gallium solute at the Σ5 (210)[001] coincidence-site-lattice symmetric tilt boundary in bcc molybdenum, solute swapped for a Mo atom 2.4 Å from the plane of the boundary, one per 0.89 nm² of boundary area | DFT (r2SCAN) (remark: this method missed its lab check) | segregation energy relative to a substitutional site in bulk Mo (negative = favorable segregation) -0.34 eV
N2H4 adsorbed on Ir(100) | optB88-vdW//rev-vdW-DF2 (remark: the same calculation in rev-vdW-DF2 missed its lab check on binding energies) | harmonic free energy of adsorption at 10 Pa and 200 °C -0.57 eV | harmonic free energy of adsorption at 10 Pa and 300 °C -0.31 eV | harmonic free energy of adsorption at 10 Pa and 400 °C -0.05 eV
amorphous SiO2 with 2.1 OSiMe3 and 2.1 OH per nm², C atom (in C3H6O2; bonded to 2 O and C, and to C of the surface) of reacted EtCOOH (turned into C4H9O2 (with CH3 from the slab, on Si)), coverage 0.69 per nm² | r2SCAN on r2SCAN+rVV10 geometries (remark: one small patch, and a learned potential made the glass; the surface is metastable, as it has a lower form; other products may be lower) | Bader effective charge of carbon in the ground state 1.05 e | net Bader charge of the core-ionized carbon atom, core-hole charge included -0.06 e | Bader electrons gained by the adsorbate upon core-hole creation (overestimates the charge transfer) 0.65
diamond cubic Si (space group Fd-3m), Au on Si's site next to In on Si's site, charge 0, spin 1, about C3v symmetry, nucleus: Au with 3 Si at 2.40 to 2.41 Å and 1 In at 2.75 Å, part of the defect and with the most spin | r2SCAN on HSE06 geometries (remark: the ground state is unsure) | net spin within the atom's Voronoi cell 0.282 electrons
the gas-phase ligand exchange WH(O)F3 + SiH4 → WH2(O)F2 + SiH3F | transition-state theory with Eckart tunneling on CCSD(T)//ωB97X-D3(BJ) (ωB97X-V for some structures) (remark: not checked against measurements; part of the path wasn't followed, so the barrier may be higher; its basis overbinds saddles with such heavy atoms, so the barrier is probably too low) | base-10 logarithm of the limiting high-pressure rate constant k$_∞$ in cm³ molecule⁻¹ s⁻¹ at 100 °C -23.3 | base-10 logarithm of the limiting high-pressure rate constant k$_∞$ in cm³ molecule⁻¹ s⁻¹ at 200 °C -21.2 | base-10 logarithm of the limiting high-pressure rate constant k$_∞$ in cm³ molecule⁻¹ s⁻¹ at 300 °C -19.8 | base-10 logarithm of the limiting high-pressure rate constant k$_∞$ in cm³ molecule⁻¹ s⁻¹ at 400 °C -18.8
zinc-blende SiGe (space group F-43m), C on Si's site next to interstitial H, an ordered alloy, charge 0, C3v symmetry, local vibrational mode: the 4th highest of 4 | DFT (r2SCAN) | fractional contribution of the defect's carbon atom to the kinetic energy of the mode 0.79 | fractional contribution of the defect's hydrogen atom to the kinetic energy of the mode 0.06 | fraction of the mode's kinetic energy on a Ge atom 2.06 Å from the defect's C atom (largest fraction among 3 such atoms) 0.02 | squared amplitude of the normalized mass-weighted eigenvector on a Ge atom 2.06 Å from the defect C, 2nd largest of 3 such values 0.02 | squared amplitude of the normalised mass-weighted eigenvector on a Ge atom 2.06 Å from the defect C, 3rd largest of 3 such values 0.02 | angle of the mode eigenvector to a ⟨111⟩ axis at the defect's carbon atom 0 degrees
orthorhombic Hf$_{0.5}$Zr$_{0.5}$O$_2$ sandwiched between W(001) electrodes, O atom (bonded to 2 Hf at 2.09 to 2.10 Å and 2 Zr at 2.16 to 2.49 Å; 2.4 Å from the defect's centre; 3.5 Å into the orthorhombic Hf0.5Zr0.5O2 from the electrode's outer plane that the polarization points towards) at an O vacancy (4.1 Å into the orthorhombic Hf0.5Zr0.5O2 from the electrode's outer plane that the polarization points towards) in a stack | LAK ΔSCF on r2SCAN geometries (remark: atoms' shifts narrowly missed their lab check; one small model of the interface; the oxide's binding energies are probably too high) | O 1s core-electron binding energy (CEBE) from the Fermi level, with one-line calibration to experiment 531.25 eV
gas-phase abstraction Ru(cod)(CO)3 + NH2 → Ru(cyclo[CH2CH2CHCHCH2CHCHCH])(CO)3 + NH3, cod: 1,5-cyclooctadiene | PBE0-D3(BJ)//ωB97X-D3(BJ) (remark: the same calculation in ωB97M-V missed its lab check on transition metals' reaction enthalpies) | ΔH$_r$(T = 298 K) -91.9 kJ mol⁻¹
amorphous GaZnO_x (Ga/Zn = 2/1), Ga atom (bonded to 4 O; 3.41 Å from the defect) at interstitial H (charge -1; as H on metal; nearest metals Ga at 1.5 Å, Ga at 3.3 Å, Zn at 3.3 Å, Ga at 3.3 Å and Ga at 3.4 Å) | LAK on r2SCAN geometries (remark: such values missed their lab check; a learned potential made the glass; usually not the lowest form at this charge; includes a lasting rearrangement of the glass; the sign means little, as η is near 1) | NQCC C_Q for Ga-71 -21.5 MHz
corundum (aluminum(III) oxide), complex formed by a substitutional Hf impurity at the Al site and an Al vacancy defect, charge -3, spin 1/2, about C1 symmetry, nucleus: Al with 6 O at 1.83 to 1.99 Å, 2.92 Å from the atom with the most spin | hybrid DFT (HSE06) (remark: the isotropic part lacks core polarization) | principal ²⁷Al hyperfine coupling of smallest magnitude 17.6 MHz | ²⁷Al principal hyperfine constant A$_{ii}$ (middle in magnitude) 18.2 MHz | largest-magnitude principal value of the ²⁷Al hyperfine tensor 19.5 MHz
reactant complex of the gas-phase ligand exchange Co(tmeda)Cl2 + SiH2I2 → Co(tmeda)ClI + SiH2ClI, quartet; tmeda: tetramethylethylenediamine | r2SCAN-D4//ωB97X-D3(BJ) (remark: not checked against measurements) | H − H(separated reactants) at 298 K -19.0 kJ mol⁻¹
germanium-I, complex formed by interstitial F and interstitial O, at the measured lattice, charge -1, Cs symmetry, local vibrational mode: the highest of 2, an asymmetric Ge-O-Ge stretch | hybrid DFT (HSE06) (remark: the cell may be too small) | ω$_{harm}$ (64-site cell, 1 k-point) 841 1/cm